When loss of an H atom from surface-bound Mo((CH3)3CN)2(N(CH3)2)2, leaving Mo((CH3)3CN)2(CH3NCH2)(N(CH3)2)* and H* on Mo(110) with a 14.3 Zn/nm² precoverage (surface cell area 1.75 nm²) is calculated with RPBE//rev-vdW-DF2 (remark: the reactant is unbound in this method, so this means little), the activation energy from the adsorbed reactant is 1.35 eV.
We ran optB88-vdW//rev-vdW-DF2 on the reaction Ir(CH2CHCHCH2)(Cp)* → Ir(CH2CHCHCH2)* + (Cp)* on Ir(211) precovered with 1.6 (Cp) per nm² (surface cell area 1.82 nm²) (remark: the same calculation in rev-vdW-DF2 missed its lab check on clean surfaces' barriers; the barrier may be too high, as the path starts above the reactants' lowest state; DFT didn't follow the whole path) and found that its activation energy from the adsorbed reactant is 1.68 eV and its saddle-point energy with respect to the gaseous reactant is -2.17 eV.
When the reaction Rh(cod)(Cp)* → Rh(Cp)* + cod* on Rh(111) precovered with 1.3 (Cp) per nm² (1.57 nm² cell, cod: 1,5-cyclooctadiene) is calculated with rev-vdW-DF2 (remark: this method missed its lab check on clean surfaces' barriers; DFT didn't follow the whole path), the activation energy from the adsorbed reactant is 1.66 eV and the saddle-point energy with respect to the gaseous reactant is 0.48 eV.